DFT results

crystal & space group & functional & electron effective mass [mₑ] \\
\hline
PbMgTeO6 & P-31c & r2SCAN & 0.23 \\
C$_{6}$H$_{10}$S$_{2}$ & P2$_{1}$/c, no. 14 & r²SCAN+rVV10 & 0.84 \\
Tl$_{4}$VCl$_{7}$ & C2/m, no. 12 & r²SCAN+U+rVV10 & 48.00 \\
Na$_{2}$HAt & P4/nmm, no. 129 & r2SCAN & 0.49 \\
cation-ordered rock salt Li$_{3}$NbO$_{4}$ & - & r2SCAN & 1.90 \\
KNa$_{2}$CuH$_{4}$ & I$\bar{4}$, no. 82 & r2SCAN & 0.82 \\
RbGeVSe$_{3}$ & P2$_{1}$/m, no. 11 & r²SCAN+rVV10 & 5.10 \\
RbMgPO4·6H2O & Pmn21 & r²SCAN+rVV10 & 0.50 \\
MgMn$_{5}$O$_{9}$F & P1, no. 1 & r²SCAN+U & 2.30 \\
FrNa$_{2}$NbS$_{4}$ & I$\bar{4}$2m, no. 121 & r²SCAN+rVV10 & 1.20 \\
NaCdPO4 & Pnma & r2SCAN & 0.45 \\
Na3LiMn2O6 & C2/m & r²SCAN+U & 2.20 \\